Calculated properties

Sn₂Nb₂O₇ in #12, (010) slab, outermost layer Sn, subsurface 2 O; r²SCAN; tensile surface stress averaged over directions: 0.8 N/m
BaHfN₂ in #129, (100) slab, outermost layer BaHfN₂, subsurface BaHfN₂; r²SCAN; tensile surface stress averaged over directions: 1.5 N/m
BaFe₂P₂ in #139, (103) slab, outermost layer Fe, subsurface P; r²SCAN; tensile surface stress averaged over directions: 0.2 N/m
La₂PdGa₁₀ in #139, (101) slab, outermost layer Ga, subsurface Ga, Ga, Ga and La; r²SCAN; tensile surface stress averaged over directions: 2.0 N/m
L12 ZrIr₃ in #221, (111) slab, outermost layer ZrIr₃, subsurface ZrIr₃; r²SCAN; tensile surface stress averaged over directions: 2.5 N/m
C11b MoGe₂, (101) slab, outermost layer Ge, subsurface Mo; r²SCAN; tensile surface stress averaged over directions: 1.7 N/m
La2Ir3Ge5 in Ibam, (021) surface, ending in La2Ir3Ge5 over La2Ir3Ge5; r²SCAN; tensile surface stress averaged over directions: 2.3 N/m
PdPt2 in I4/mmm, (101) surface, ending in half a plane of Pd over Pt; r²SCAN; tensile surface stress averaged over directions: 1.7 N/m
GdAu₂Si₂ in #139, (101) slab, outermost layer half a layer of Gd, subsurface Au; r²SCAN; tensile surface stress averaged over directions: 0.8 N/m
C₆H₁₂Cl₂GeSe₂ in #36, (110) slab, outermost layer H, subsurface Ge; r2SCAN+rVV10; tensile surface stress averaged over directions: 0.1 N/m
SmCuP₂ in #139, (101) slab, outermost layer half a layer of P, subsurface P and Cu; r²SCAN; tensile surface stress averaged over directions: 0.4 N/m
Cr₃GeC in #63, (130) slab, outermost layer Ge, subsurface 3 Cr; r²SCAN; tensile surface stress averaged over directions: 2.7 N/m